First-principles data

## Tb2Mo3Si4 in P21/c
r2SCAN results
single-crystal elastic constant C44: 104 GPa
single-crystal elastic constant C55: 102 GPa
single-crystal elastic constant C66: 122 GPa
single-crystal elastic constant C15: -3.3 GPa
single-crystal elastic constant C25: -11.1 GPa
single-crystal elastic constant C35: 11.2 GPa

## Cr3Ni2Rh3 in Immm
r2SCAN results
single-crystal elastic constant C11: 286 GPa
single-crystal elastic constant C12: 156 GPa
single-crystal elastic constant C13: 155 GPa
single-crystal elastic constant C22: 282 GPa
single-crystal elastic constant C23: 141 GPa
single-crystal elastic constant C33: 295 GPa

## face-centered cubic holmium
r2SCAN results
single-crystal elastic constant C11: 57.0 GPa
single-crystal elastic constant C12: 32.4 GPa
single-crystal elastic constant C44: 32.3 GPa

## Ni2O(SO4) in I41/amd
r²SCAN+U results
single-crystal elastic constant C11: 230 GPa
single-crystal elastic constant C12: 114 GPa
single-crystal elastic constant C13: 100 GPa
single-crystal elastic constant C33: 196 GPa
single-crystal elastic constant C44: 74.9 GPa
single-crystal elastic constant C66: 62.4 GPa

## Ni5Cu3Zn3 in P1
r2SCAN results
single-crystal elastic constant C44: 95.1 GPa
single-crystal elastic constant C55: 67.5 GPa
single-crystal elastic constant C66: 65.8 GPa
single-crystal elastic constant C14: -11.0 GPa
single-crystal elastic constant C15: -21.4 GPa
single-crystal elastic constant C16: -25.2 GPa

## scandium(III) molybdate in Pbcn
r2SCAN results
single-crystal elastic constant C11: 48.7 GPa
single-crystal elastic constant C12: 5.8 GPa
single-crystal elastic constant C13: 0.4 GPa
single-crystal elastic constant C22: 92.7 GPa
single-crystal elastic constant C23: 43.1 GPa
single-crystal elastic constant C33: 87.5 GPa

## Pd3AuSn2Sb6 in R-3
r2SCAN results
single-crystal elastic constant C15: 3.3 GPa

## AgRuF7 in P21/c
r2SCAN results
single-crystal elastic constant C44: 3.5 GPa
single-crystal elastic constant C55: 10.7 GPa
single-crystal elastic constant C66: 5.9 GPa
single-crystal elastic constant C15: -9.0 GPa
single-crystal elastic constant C25: -3.3 GPa
single-crystal elastic constant C35: 4.2 GPa

## Au2(Se2O5)(SeO3)2 in C2/c
r2SCAN results
single-crystal elastic constant C11: 110 GPa
single-crystal elastic constant C12: 34.1 GPa
single-crystal elastic constant C13: 2.6 GPa
single-crystal elastic constant C22: 40.3 GPa
single-crystal elastic constant C23: 11.0 GPa
single-crystal elastic constant C33: 34.3 GPa

## ordered TiPtGe0.5Si0.5 in Pm
r2SCAN results
single-crystal elastic constant C46: 21.5 GPa

## BaPd2P2 in P4/mmm
r2SCAN results
single-crystal elastic constant C11: 154 GPa
single-crystal elastic constant C12: 25.4 GPa
single-crystal elastic constant C13: 38.7 GPa
single-crystal elastic constant C33: 93.0 GPa
single-crystal elastic constant C44: 27.4 GPa
single-crystal elastic constant C66: 22.5 GPa

## VW5Mo6 in Immm
r2SCAN results
single-crystal elastic constant C11: 462 GPa
single-crystal elastic constant C12: 176 GPa
single-crystal elastic constant C13: 225 GPa
single-crystal elastic constant C22: 515 GPa
single-crystal elastic constant C23: 173 GPa
single-crystal elastic constant C33: 460 GPa

## Y2ScAlS6 in R3
r2SCAN results
single-crystal elastic constant C11: 132 GPa
single-crystal elastic constant C12: 73.5 GPa
single-crystal elastic constant C13: 52.2 GPa
single-crystal elastic constant C33: 101 GPa
single-crystal elastic constant C44: 35.0 GPa
single-crystal elastic constant C14: -0.4 GPa

## Sr2NiPt2 in Immm
r2SCAN results
single-crystal elastic constant C11: 158 GPa
single-crystal elastic constant C12: 74.0 GPa
single-crystal elastic constant C13: 39.3 GPa
single-crystal elastic constant C22: 157 GPa
single-crystal elastic constant C23: 43.5 GPa
single-crystal elastic constant C33: 125 GPa

## Zr6NiSi2 in P-62m
r2SCAN results
single-crystal elastic constant C11: 215 GPa
single-crystal elastic constant C12: 79.5 GPa
single-crystal elastic constant C13: 94.9 GPa
single-crystal elastic constant C33: 174 GPa
single-crystal elastic constant C44: 69.1 GPa

## C6H15NO8 in P21
r²SCAN+rVV10 results
single-crystal elastic constant C11: 29.5 GPa
single-crystal elastic constant C12: 20.5 GPa
single-crystal elastic constant C13: 14.9 GPa
single-crystal elastic constant C22: 83.8 GPa
single-crystal elastic constant C23: 12.3 GPa
single-crystal elastic constant C33: 29.1 GPa

## ZnSnP2O7 in P-1
r2SCAN results
single-crystal elastic constant C11: 69.6 GPa
single-crystal elastic constant C12: 35.0 GPa
single-crystal elastic constant C13: 14.2 GPa
single-crystal elastic constant C22: 127 GPa
single-crystal elastic constant C23: 30.0 GPa
single-crystal elastic constant C33: 29.0 GPa

## Pd6In2P in P-62m
r2SCAN results
single-crystal elastic constant C11: 207 GPa
single-crystal elastic constant C12: 131 GPa
single-crystal elastic constant C13: 131 GPa
single-crystal elastic constant C33: 164 GPa
single-crystal elastic constant C44: 66.2 GPa

## MnPd8Cu2 in C2/m
r2SCAN results
single-crystal elastic constant C11: 256 GPa
single-crystal elastic constant C12: 155 GPa
single-crystal elastic constant C13: 103 GPa
single-crystal elastic constant C22: 215 GPa
single-crystal elastic constant C23: 149 GPa
single-crystal elastic constant C33: 262 GPa

## Al7C3N3 in P63mc
r2SCAN results
single-crystal elastic constant C11: 338 GPa
single-crystal elastic constant C12: 136 GPa
single-crystal elastic constant C13: 66.7 GPa
single-crystal elastic constant C33: 411 GPa
single-crystal elastic constant C44: 105 GPa

## ScIr2Si2 in I4/mmm
r2SCAN results
single-crystal elastic constant C11: 336 GPa
single-crystal elastic constant C12: 159 GPa
single-crystal elastic constant C13: 117 GPa
single-crystal elastic constant C33: 350 GPa
single-crystal elastic constant C44: 81.2 GPa
single-crystal elastic constant C66: 152 GPa

## weberite-type Y3TaO7 in C2221
r2SCAN results
single-crystal elastic constant C11: 181 GPa
single-crystal elastic constant C12: 76.5 GPa
single-crystal elastic constant C13: 109 GPa
single-crystal elastic constant C22: 296 GPa
single-crystal elastic constant C23: 110 GPa
single-crystal elastic constant C33: 320 GPa

## ZnSbN in Cm
r²SCAN+rVV10 results
single-crystal elastic constant C11: 71.5 GPa
single-crystal elastic constant C12: 32.2 GPa
single-crystal elastic constant C13: 5.7 GPa
single-crystal elastic constant C22: 60.1 GPa
single-crystal elastic constant C23: 0.7 GPa
single-crystal elastic constant C33: 13.6 GPa

## La2(CN2)3 in C2/m
r2SCAN results
single-crystal elastic constant C44: 16.8 GPa
single-crystal elastic constant C55: 19.2 GPa
single-crystal elastic constant C66: 24.1 GPa
single-crystal elastic constant C15: 9.5 GPa
single-crystal elastic constant C25: 4.5 GPa
single-crystal elastic constant C35: 4.7 GPa